Calculated properties

We ran HSE06 on N_Si-Sb_Si in Si (lowest-energy structure taken separately for each charge) and found that its ΔEf (q = 0) at a hydrostatic volume change ΔV/V0 = -1.5% is -111 meV, its ΔEf (q = 0) at a hydrostatic volume change ΔV/V0 = +1.5% is 104 meV, its E_f(ε) − E_f(0) for charge state q = 0, biaxial strain ε = -2% in the (001) plane, most favorable orientation is -227 meV, its E_f(ε) − E_f(0) for charge state q = 0, biaxial strain ε = +2% in the (001) plane, most favorable orientation is 143 meV, its change in defect formation energy at -1% strain under uniaxial stress along [110] for charge state 0, most favorable orientation is -121 meV and its change in defect formation energy at +1% strain under uniaxial stress along [110] for charge state 0, most favorable orientation is -41 meV.
We ran r2SCAN ΔSCF on Be_Ga-H_i in GaN (charge 0, atom: Be with 3 N at 1.70 Å, part of the defect) (remark: such values missed their lab check, which had only other elements) and found that its ΔEB(Be 1s) relative to Be_Ga (q = -1) is 0.78 eV.
When formation of cyclo[C(CH2CH3)(SiI2)CHCHCHCH]* and I* from cyclo[C(CH2CH3)(SiI3)CHCHCHCH]* on the CoSi2(110) facet with Co/Si termination is calculated with RPBE//rev-vdW-DF2 (remark: further bonds break past the saddle), the apparent activation energy relative to the gas-phase reactant is 0.52 eV.
When the reaction MoCp(CO)2(NO)* → MoCp(CO)2* + NO* on Mo(110) precovered with 11.4 O per nm² (1.75 nm² cell) is calculated with optB88-vdW//rev-vdW-DF2 (remark: the same calculation in rev-vdW-DF2 missed its lab check on clean surfaces' barriers; the layer rearranges into a higher form than its reference, and a lower one may exist; the layer has a lower arrangement that the search missed), the reaction barrier measured from the adsorbed reactant is 0.87 eV.
We ran HISS on C on Si's site with added H near the interface of nitrided SiO2 on 4H-SiC(11-20) (6.8 Å into the 4H-SiC from interface 1) (remark: one site in one model; the passivant doesn't stay bonded at the defect; not checked against measurements) and found that its ΔE_pass (molecular H2 reference, EF at 4H-SiC midgap, negative if exothermic) is 0.69 eV.
We ran HSE06 ΔSCF on r2SCAN geometries on C_Al-Y_Al in α-Al2O3 (charge -1, atom: O with 1 C at 1.47 Å, 2 Al at 1.91 to 2.10 Å and 1 Y at 2.24 Å, 1.5 Å from the defect) (remark: such values missed their lab check) and found that its change in oxygen 1s binding energy from its perfect-crystal value is 0.60 eV.
When a free-standing 0.39 nm thick (0001) film of hexagonal Al3Ir [P63/mmc] (conduction along [1-100] at 300 K, slab of 3 atomic layers cleaved to leave Al 1.32 Å above the underlying Al/Ir plane on each face) is calculated with PBEsol on rescaled r2SCAN geometries (remark: not checked against measurements; very sensitive to the Fermi level; run without spin, though it may be magnetic), the Sharvin conductance per width GSh/W at a Fermi-level offset of -0.2 eV is 2.31 G₀/nm, the Sharvin conductance per width GSh/W at a Fermi-level offset of -0.1 eV is 2.37 G₀/nm, the Sharvin conductance per width GSh/W at a Fermi-level offset of +0.1 eV is 5.57 G₀/nm and the Sharvin conductance per width GSh/W at a Fermi-level offset of +0.2 eV is 4.64 G₀/nm.
When a Zn atom (neighbours O at 1.90, 1.95, 1.99 and 2.09 Å; nearest metal Zn at 2.89 Å; 2.65 Å from the defect) at interstitial H (charge +1; as a hydroxyl; nearest metals Zn at 2.5 Å, Zn at 2.5 Å, Zn at 2.5 Å, Zn at 2.6 Å and Zn at 2.8 Å) in amorphous mixed oxide of indium, gallium and zinc in the atomic proportions 5:1:6 is calculated with r2SCAN (remark: not checked against measurements; a learned potential made the glass; includes a lasting rearrangement of the glass; without the cell's charged background, about 0.2 eV higher per unit of positive charge; with the core hole its sign may differ), the initial-state Zn 1s core-level binding energy shift relative to the Zn average in the defect-free film is 0.15 eV and the initial-state ΔBE(Zn 1s) vs. the same atom without the defect is 0.32 eV.